trigonal Ba₃YHf₂O₉ (P-3m1, No. 164) / AM05 (remark: doubtful: it includes the strain energy of another functional's geometry) / E_f -3.13 eV per atom
CrPt₅, (010)-oriented film, ≈12 Å thick, Pt → Au substitution at the outermost Pt sites / DFT (LDA) / net magnetization 0.52 Bohr magnetons per atom
La2ScZrAs4 (P2/m), neutral La vacancy (site 1 of 2), 32-atom cell / r2SCAN+SOC / average DOS within approximately ±0.4 eV of the Fermi level 0.169 states/eV per atom
trigonal Mg₄Zn₃NiO₈ (P3m1, No. 156) / SevenNet-0 (machine-learned potential) / incompressibility 116 GPa
cubic NaRaIrH₆ (110) surface (F-43m, No. 216), 5.6 Å thick film / HLE17 / calculated lowest direct bandgap 4.083 eV
monoclinic In₄GaPAs₄ (Cm, No. 8) / DFT (PBEsol) / volume per atom 26.4 Å³ per atom
rhombohedral RuTlF₆ (R-3m, No. 166) / HISS / calculated band gap 3.73 eV
tetragonal IrPt (001) surface (I4₁/amd, No. 141), 7.8 Å thick film / r2SCAN+SOC / work function 5.67 eV